1. (101)-oriented alpha-cristobalite SiO$_2$ with 4.9 Q3 Si-OH surface sites per nm², gain peak (mostly the antisymmetric N-H stretch of NH2 bonded to Hf) in the infrared difference spectrum (after less before, reacting groups only, field normal to the surface, 20 cm-1 line width) of the step O-HfBr3* + NH3 → O-HfBr2(NH2)* + HBr (earlier: HfBr4 binds at O-H and loses Br as HBr), 1.6 nm² supercell: r²SCAN+rVV10 (remark: such values missed their lab check in r2SCAN+rVV10; the product may have lower forms) harmonic vibrational wavenumber ν̃ 3564 cm⁻¹